Compound, Space group, Method, Net moment [μB/atom]
AlGePo, R-3m, rev-vdW-DF2, 0.00
NaMgAs, Pnma, HSE06+D3, 0.00
CaNiOsSi2, I-4m2, r2SCAN+rVV10, 0.00
CaO6SrTi2, Ama2, HSE06, 0.00